We ran PBE0-D3(BJ)//ωB97X-D3(BJ) on the gas-phase addition RuO4 + SiCl(CH3)3 → RuO3(Si(CH3)3(O))Cl (remark: not checked against measurements; a species has a lower, rearranged form; a ground state's spin is unsure) and found that its enthalpy change from reactants to products at 298 K is 84.4 kJ/mol.
When the gas-phase ligand-exchange reaction RhF6 + In(CH3)3 → Rh(CH3)F5 + In(CH3)2F is calculated with PBE0-D3(BJ)//ωB97X-D3(BJ) (remark: not checked against measurements; a species has a lower, rearranged form; a species is a high-lying quartet, not what would really form), the enthalpy change from reactants to products at 298 K is -182.4 kJ/mol.
When the gas-phase protolysis Rh(OH)2Cl + H2O → Rh(OH)3 + HCl is calculated with r²SCAN-D4//ωB97X-D3(BJ) (remark: the same calculation in ωB97M-V missed its lab check on transition metals' reaction enthalpies), the enthalpy change from reactants to products at 298 K is 44.0 kJ/mol.
We ran CCSD(T)//ωB97X-D3(BJ) on the vapor-phase oxidative addition (OA) step Ru(CO)4 + HBr → RuHBr(CO)4 (remark: the same calculation in ωB97M-V missed its lab check on transition metals' reaction enthalpies) and found that its enthalpy change from reactants to products at 298 K is -162.3 kJ/mol.